We ran BEEF-vdW on PtNi3Al4(100) [I4/mmm] (10.3 Å thick) and found that its electronic density of states near the Fermi level (within about 0.2 eV) is 0.496 states/eV per atom.
When Ni2CuIn2(11-20) [P3m1] (6.3 Å thick) is calculated with hybrid DFT (HSE06), the electronic density of states near the Fermi level (within about 0.2 eV) is 0.449 states/eV per atom.
When HfNbAg(100) [P4/nmm] (5.1 Å thick) is calculated with DFT (r2SCAN), the electronic density of states near the Fermi level (within about 0.2 eV) is 0.877 states/eV per atom.
We ran DFT (PBEsol) on Ti3MoNi2(110) [P4/mmm] (4.4 Å thick) (remark: doubtful) and found that its electronic density of states near the Fermi level (within about 0.2 eV) is 1.145 states/eV per atom.
When Ca6Pt5Au(001) [Immm] (14.7 Å thick) is calculated with hybrid DFT (HSE06), the electronic density of states near the Fermi level (within about 0.2 eV) is 0.173 states/eV per atom.
When MgYPd4Sn2 [R-3m] is calculated with hybrid DFT (HSE06), the electronic density of states near the Fermi level (within about 0.2 eV) is 0.336 states/eV per atom.
We ran DFT (PBEsol) on a (101)-oriented slab of Mg5Y (t_film ≈ 13 Å, surface ∥ parent {301}_tet, Ag replacing the outermost Mg) and found that its electronic density of states near the Fermi level (within about 0.2 eV) is 0.700 states/eV per atom.
When Sc2Co2Zn(100) [Immm] (7.9 Å thick) is calculated with r²SCAN+rVV10, the electronic density of states near the Fermi level (within about 0.2 eV) is 0.776 states/eV per atom.